First-principles data

elementary step AlI3* → AlI2* + I* on the Al/Sc-terminated Al3Sc(111) surface precovered by 2.5 acac nm⁻², 2.03 nm² cell, acac: acetylacetonate by optB88-vdW//rev-vdW-DF2 (remark: the same calculation in rev-vdW-DF2 missed its lab check on clean surfaces' barriers; the layer rearranges into a higher form than its reference, and a lower one may exist; an adsorbed state may be short-lived) -> activation energy from the adsorbed reactant 0.02 eV
the reaction CH3CCH* → CH3CC* + H* on Al/Cu-terminated θ-CuAl2(101) by RPBE//rev-vdW-DF2 -> activation energy from the adsorbed reactant 1.78 eV, apparent activation barrier, referenced to the gas-phase reactant 0.57 eV
reaction Hf(CH3O)(MeCp)2(CH3)* → Hf(MeCp)2(CH3)* + CH3O* on Si-terminated HfSi(210) (axes b < c < a) by RPBE//rev-vdW-DF2 (remark: DFT didn't follow the whole path; the reactant is unbound in this method, so this means little) -> activation energy from the adsorbed reactant 0.44 eV
the reaction Ru(PF3)* → Ru* + PF3* on Al/Ru-terminated RuAl(110) by r²SCAN+rVV10//rev-vdW-DF2 (remark: the same calculation in rev-vdW-DF2 missed its lab check; the slab's lower magnetic state isn't used) -> activation energy from the adsorbed reactant 0.16 eV
elementary step SiH3N(CH3)2(ads) → SiH2N(CH3)2(ads) + H(ads) on PF3-precovered (2.9 nm⁻²) δ-Ni2Si(100) with Ni termination, indexed in the b < a < c setting, 1.05 nm² cell by RPBE//rev-vdW-DF2 (remark: the layer rearranges into a higher form than its reference, and a lower one may exist; an adsorbed state may be short-lived; it may split as it lands) -> activation energy from the adsorbed reactant 0.10 eV
decomposition of adsorbed SiH3N(C(CH3)(NCH(CH3)2))(CH(CH3)2) to adsorbed N,N'-diisopropylacetamidinate and adsorbed SiH3 on Cu(111), iPr-amd: N,N'-diisopropylacetamidinate by optB88-vdW//rev-vdW-DF2 (remark: the same calculation in rev-vdW-DF2 missed its lab check; a lower, chelated state may have been missed) -> activation energy from the adsorbed reactant 0.50 eV
reaction Ir(cod)(Cp)* → Ir(cod)* + (Cp)* on Ir(111) precovered with 5.6 NH per nm², 1.61 nm² cell, cod: 1,5-cyclooctadiene by RPBE//rev-vdW-DF2 (remark: the layer has a lower arrangement that the search missed; the search may have missed a lower arrangement of the layer; the saddle is mainly another motion than the bond's breaking; the reactant is unbound in this method, so this means little) -> activation energy from the adsorbed reactant 2.59 eV
reaction CoCp(CO)* → Co(Cp)* + CO* on Co(0001) by r²SCAN+rVV10//rev-vdW-DF2 (remark: the same calculation in rev-vdW-DF2 missed its lab check) -> activation energy from the adsorbed reactant 0.41 eV
the reaction Mo(NH)I3* → MoNI3* + H* on Mo/N-terminated β-Mo2N(001) by optB88-vdW//rev-vdW-DF2 (remark: the same calculation in rev-vdW-DF2 missed its lab check; the program warned about an electronic state; further bonds break past the saddle) -> activation energy from the adsorbed reactant 1.05 eV
Al(CH3CH(CH2)CH3)Cl* → Al(CH3CH(CH2)CH3)* + Cl* on Al-terminated NiAl(100) by rev-vdW-DF2 (remark: this method missed its lab check) -> activation energy from the adsorbed reactant 0.11 eV
O transfer to the surface (MoOCl4* → MoCl4* + O*) on the Si-terminated Mo3Si(110) slab with a preadsorbed Cl layer of 7.4 atoms nm⁻², 1.35 nm² cell by r²SCAN+rVV10//rev-vdW-DF2 (remark: the same calculation in rev-vdW-DF2 missed its lab check on clean surfaces' barriers; the layer rearranges into a higher form than its reference, and a lower one may exist) -> activation energy from the adsorbed reactant 1.28 eV
reaction Ti(CH3)2Cp2* → Ti(CH3)2(Cp)* + (Cp)* on Si-terminated C54-TiSi2(111) precovered with 7.7 CH3 per nm², 1.82 nm² cell by RPBE//rev-vdW-DF2 (remark: the surface itself rearranges; only an estimate, as no saddle converged; the reactant is unbound in this method, so this means little) -> activation energy from the adsorbed reactant 3.03 eV
adsorbed BH3 → adsorbed BH2 + adsorbed H on Rh(111) bearing 2.5 Me-amd ligands per nm², 1.57 nm² cell, Me-amd: N,N'-dimethylacetamidinate by RPBE//rev-vdW-DF2 -> activation energy from the adsorbed reactant 0.15 eV, transition-state energy relative to the separately adsorbed products 0.34 eV
scission of surface-bound CH3C(O)2CHC(CH3)O into surface-bound CH3C(CH)O and CH3C(O)O on Pt(111) by rev-vdW-DF2 (remark: this method missed its lab check) -> activation energy from the adsorbed reactant 0.14 eV
the reaction MoOCl3* → MoOCl2* + Cl* on Mo(110) precovered with 23.2 B per nm², 1.12 nm² cell by r²SCAN+rVV10//rev-vdW-DF2 (remark: the same calculation in rev-vdW-DF2 missed its lab check on clean surfaces' barriers) -> activation energy from the adsorbed reactant 0.35 eV, apparent activation barrier, referenced to the gas-phase reactant -3.14 eV, TS energy shift, covered minus clean surface, gas-referenced 2.44 eV
reaction NiCp2* → Ni(Cp)* + (Cp)* on Ni/Si-terminated NiSi(111) precovered with 7.8 Ni per nm², 1.54 nm² cell by optB88-vdW//rev-vdW-DF2 (remark: the same calculation in rev-vdW-DF2 missed its lab check on clean surfaces' barriers; an adsorbate's ring lies on the surface, and has nearly left its metal) -> activation energy from the adsorbed reactant 0.02 eV
the reaction Al(CH3)3Cl* → Al(CH3)2Cl* + CH3* on Ru(0001) by r²SCAN+rVV10//rev-vdW-DF2 (remark: the same calculation in rev-vdW-DF2 missed its lab check; a bond is so stretched that an adsorbate may be little more than its pieces) -> activation energy from the adsorbed reactant 0.09 eV
reaction Si2Cl6* → 2 SiCl3* on Si-terminated PtSi(011) (axes b < a < c) precovered with 3.8 CH2CHCH2 per nm², 1.58 nm² cell by rev-vdW-DF2 (remark: this method missed its lab check on clean surfaces' barriers; the barrier may be too low, as DFT didn't follow the whole path; DFT didn't follow the whole path) -> activation energy from the adsorbed reactant 1.31 eV, apparent activation barrier, referenced to the gas-phase reactant 0.70 eV
reaction Mo((CH3)3CN)2(N(CH3)2)* → Mo((CH3)3CN)2* + N(CH3)2* on Si-terminated Mo5Si3(110) by r²SCAN+rVV10//rev-vdW-DF2 (remark: the same calculation in rev-vdW-DF2 missed its lab check) -> activation energy from the adsorbed reactant 0.18 eV
surface reaction Al(CH3)Cl2* → AlCl2* + CH3* on η2 CuAl(001) (Al/Cu termination, b < c < a setting) by r²SCAN+rVV10//rev-vdW-DF2 (remark: the same calculation in rev-vdW-DF2 missed its lab check) -> activation energy from the adsorbed reactant 0.74 eV, apparent activation barrier, referenced to the gas-phase reactant -1.49 eV
the reaction SiF4* → SiF3* + F* on Co/Si-terminated CoSi2(110) by RPBE//rev-vdW-DF2 -> activation energy from the adsorbed reactant 1.24 eV, apparent activation barrier, referenced to the gas-phase reactant 1.31 eV
SiH2I2* → SiH2I* + I* on Si-terminated tetragonal WSi2(112) with 5.6 I/nm² preadsorbed, 1.24 nm² cell by optB88-vdW//rev-vdW-DF2 (remark: the same calculation in rev-vdW-DF2 missed its lab check on clean surfaces' barriers; the surface itself rearranges; the layer has a lower arrangement that the search missed; the layer rearranges into a higher form than its reference, and a lower one may exist; may include a further rebuilding of the surface) -> activation energy from the adsorbed reactant 1.96 eV
the reaction RuCl4* → RuCl3* + Cl* on Ru/Si-terminated CsCl-type RuSi(110) precovered with 4.1 I per nm², 0.97 nm² cell by rev-vdW-DF2 (remark: this method missed its lab check on clean surfaces' barriers; the layer rearranges into a higher form than its reference, and a lower one may exist; an adsorbed state may be short-lived; the saddle has no imaginary mode on a rigid slab) -> activation energy from the adsorbed reactant 0.56 eV
dissociation of adsorbed CH3NH2 into CH3NH* and H* on Al-terminated ZrAl3(110) (D0₂₃ structure) by rev-vdW-DF2 (remark: this method missed its lab check; a stray imaginary mode, so a lower structure may lie near) -> activation energy from the adsorbed reactant 1.09 eV, apparent activation barrier, referenced to the gas-phase reactant -0.05 eV